Computed values

formula  symmetry  functional  result
K2TlCrCl8  P2/m  r2SCAN+U+rVV10 shifted to the HSE06 gap  refractive index at 589 nm in a direction 31° from the a axis 1.81; refractive index n along [010] at λ = 589 nm 1.92; refractive index at 589 nm at 32° to the c axis 1.92
mercury phosphide (HgP2)  P63/mmc  r2SCAN+rVV10 shifted to the HSE06 gap  n(E ⊥ c) at 589 nm 3.60; refractive index n_c at 589 nm 3.44
InPS4  P-1  r2SCAN+rVV10 shifted to the HSE06 gap  refractive index at 589 nm at 45° to the c axis 2.31; index of refraction at 589 nm along a principal axis tilted 44° from b 2.56; refractive index at 589 nm in a direction 7° from the a axis 2.68
C3HO6Tb  Pnma  r2SCAN+rVV10 shifted to the HSE06 gap  RI at 589 nm (along a) 1.72; refractive index n along [010] at λ = 589 nm 1.74; refractive index n_c at 589 nm 1.72